At the DFT (r2SCAN) level, rhombohedral CaSb₂S₄ (R3̄m) shows a heat of formation of -0.8 eV/atom.
At the DFT (r2SCAN) level, orthorhombic W₂BeB (Amm2) shows a theoretical density of 14.90 g/cm³, a decomposition energy (negative if stable) of -52 meV atom⁻¹, a cohesive energy of 6.86 eV/atom and a N(E_F) of 0.37 per eV per atom.
According to PBEsol, with HSE06's band energies, tetragonal beryllium imide (P4/nmm) (carriers: electrons) has an electron mobility μ_e along the most favorable axis, from full electron–phonon matrix elements of 760 cm²/Vs, a μ_n in the basal plane of a hexagonal, trigonal or tetragonal structure of 760 cm²/Vs, an electron mobility along the c axis of a tetragonal, trigonal or hexagonal crystal of 290 cm²/Vs, a weighted electron mobility μ(m*_DOS/m_e)^(3/2) of 220 cm²/Vs, an electron transport relaxation time τ_e of 170 fs and a magnitude of the Seebeck coefficient at an electron concentration of 10¹⁸ cm⁻³ in that model of 360 uV/K.
According to PBEsol, from the optical spectrum, Y2MgTe2 (P4/nmm) (wavelength: 633, thickness: 10) has a free-carrier plasma energy of 4.01 eV.
At the r²SCAN, from the optical spectrum level, orthorhombic CaPdIn (Pnma) shows a free-carrier plasma energy of 4.36 eV.
At the DFT (r2SCAN) level, ZnZr(BO3)2 (R-3) shows an effective mass of electrons of 4.98 m_e.
According to r²SCAN+rVV10, tetragonal BaMgGeBi (I4/mmm) has an intermediate principal plasma energy normalized to the largest of 1.
At the DFT (r2SCAN) level, YScS2 (Fd-3m) shows an α²F-weighted log-average phonon energy from r2SCAN of 15.5 meV, a London magnetic penetration depth of the defect-free crystal from r2SCAN of 44 nm, a coherence length ξ of the defect-free superconductor calculated with the r2SCAN functional of 100 nm, a superconducting gap variation over the Fermi surface (r2SCAN) of 60 % and a λ_ep⟨(ħω)²⟩ with the r²SCAN functional of 264 meV².